{"formula": "bare Cu(100)", "case": "intact adsorbed O2, coverage 0.99 per nm²", "xc": "r2SCAN on r2SCAN+rVV10 geometries", "work function with the adsorbate [eV]": 5.01}